{"formula": "amorphous Ga-Zn mixed oxide with a molar Ga-to-Zn ratio of 5:1", "case": "Ga atom (with a share of the trapped electrons; neighbours O at 1.92, 1.95, 2.00 and 2.01 Å; nearest metal Ga at 2.53 Å; 1.65 Å from the defect) at an O vacancy (charge 0; the missing O was bonded to 3 Ga; nearest metals Ga at 1.5 Å, Ga at 1.6 Å, Ga at 2.3 Å, Ga at 3.4 Å and Ga at 3.4 Å)", "xc": "r2SCAN meta-GGA", "remark": "not checked against measurements; a learned potential made the glass; with the core hole its sign may differ", "initial-state Ga 1s binding-energy shift (relative to its element's mean in the defect-free film) [eV]": -0.11, "initial-state Ga 1s binding-energy shift (relative to the same atom without the defect) [eV]": 0.15}
{"formula": "amorphous Ga-Zn mixed oxide with a molar Ga-to-Zn ratio of 2:1", "case": "Ga atom (neighbours O at 1.84, 1.88 and 1.94 Å; H at 1.60 Å; nearest metal Ga at 2.86 Å; 1.6 Å from the defect) at an O vacancy holding two H (charge 0; as two H on metals; the missing O was bonded to 2 Ga and 1 Zn; nearest metals Ga at 2.0 Å, Zn at 2.0 Å, Ga at 2.3 Å, Ga at 3.2 Å and Ga at 3.2 Å)", "xc": "r2SCAN meta-GGA", "remark": "not checked against measurements; a learned potential made the glass; with the core hole its sign may differ", "initial-state Ga 1s binding-energy shift (relative to its element's mean in the defect-free film) [eV]": 0.45, "initial-state Ga 1s binding-energy shift (relative to the same atom without the defect) [eV]": 0.40}
{"formula": "amorphous In-Ga mixed oxide with a molar In-to-Ga ratio of 1:2", "case": "Ga atom (bonded to 5 O; 2.47 Å from the defect) at interstitial H (charge +1; as a hydroxyl; nearest metals Ga at 2.3 Å, Ga at 2.5 Å, Ga at 2.6 Å, In at 2.8 Å and In at 2.9 Å)", "xc": "r2SCAN meta-GGA", "remark": "not checked against measurements; a learned potential made the glass; without the cell's charged background, about 0.2 eV higher per unit of positive charge; with the core hole its sign may differ", "initial-state Ga 1s binding-energy shift (relative to its element's mean in the defect-free film) [eV]": 0.58, "initial-state Ga 1s binding-energy shift (relative to the same atom without the defect) [eV]": 0.45}
{"formula": "amorphous In-Ga mixed oxide with a molar In-to-Ga ratio of 1:5", "case": "Ga atom (bonded to 4 O; 3.50 Å from the defect) at an O vacancy (charge +2; the missing O was bonded to 3 Ga; nearest metals Ga at 1.8 Å, Ga at 1.9 Å, Ga at 3.3 Å, Ga at 3.5 Å and Ga at 3.6 Å)", "xc": "r2SCAN meta-GGA", "remark": "not checked against measurements; a learned potential made the glass; includes a lasting rearrangement of the glass; without the cell's charged background, about 0.2 eV higher per unit of positive charge; with the core hole its sign may differ", "initial-state Ga 1s binding-energy shift (relative to its element's mean in the defect-free film) [eV]": 0.11, "initial-state Ga 1s binding-energy shift (relative to the same atom without the defect) [eV]": -0.14}
{"formula": "amorphous In-Ga mixed oxide with a molar In-to-Ga ratio of 2:1", "case": "Ga atom (bonded to 5 O; 3.74 Å from the defect) at an O vacancy (charge 0; the missing O was bonded to 2 In and 2 Ga; nearest metals In at 1.8 Å, Ga at 1.8 Å, In at 2.1 Å, Ga at 2.3 Å and Ga at 3.7 Å)", "xc": "r2SCAN meta-GGA", "remark": "not checked against measurements; a learned potential made the glass; with the core hole its sign may differ", "initial-state Ga 1s binding-energy shift (relative to its element's mean in the defect-free film) [eV]": -0.16, "initial-state Ga 1s binding-energy shift (relative to the same atom without the defect) [eV]": -0.04}
{"formula": "amorphous multicomponent oxide with In, Ga and Zn cations in a mole ratio of 2:3:1", "case": "Ga atom (bonded to 4 O; to 5 O without the defect; 3.89 Å from the defect) at an O vacancy holding two H (charge 0; as two H on metals; the missing O was bonded to 2 In and 2 Ga; nearest metals Ga at 2.2 Å, In at 2.3 Å, In at 2.4 Å, Ga at 2.5 Å and In at 3.4 Å)", "xc": "r2SCAN meta-GGA", "remark": "not checked against measurements; a learned potential made the glass; with the core hole its sign may differ", "initial-state Ga 1s binding-energy shift (relative to its element's mean in the defect-free film) [eV]": 0.31, "initial-state Ga 1s binding-energy shift (relative to the same atom without the defect) [eV]": 0.03}